formula & system & functional & remark & C_Q (e²qQ/h) of ¹⁷O [MHz] \\
\hline
InGaZnO4 in the amorphous state & O atom (bonded to 1 In and 2 Ga; 3.22 Å from the defect) at interstitial H (charge +1; as a hydroxyl; nearest metals In at 2.5 Å, In at 2.7 Å, Ga at 2.7 Å, Ga at 2.9 Å and In at 3.1 Å) & LAK on r2SCAN geometries & such values missed their lab check; a learned potential made the glass & 5.05 \\